BEEF-vdW (VASP, free layers: 2, k points: 12, layers: 7) predicts that O on Os–Rh–Os(0001) under +4% strain has a O adsorption energy at 1/4 ML of -3.01 eV.

r²SCAN (our DFT code, unrelaxed, k points: 4) gives the As-doped a-Ti0.62Si0.38/Si contact (sample 1, dopant on Si site 8 in the film, coordination 6 Ti + 2 Si) a segregation energy from the bulk of -0.64 eV and a shift of the electron barrier of -0.034 eV.

LDA (Quantum ESPRESSO, on a learned potential's structure, mesh ang: 32) predicts that a Σ = 7 (123) CSL boundary in molybdenum (cell multiplied by 2) with O in place of the tightly packed Mo atom has a segregation energy per defect of -2.12 eV and a boundary energy of 1.15 J/m².

LDA (CP2K, on a learned potential's structure, grid ry: 600, mesh ang: 28, transmission mesh ang: 130) gives a Σ3 (110) twist grain boundary in Mo with C at interstitial site 1 a specific resistance of 1.388 fΩ m².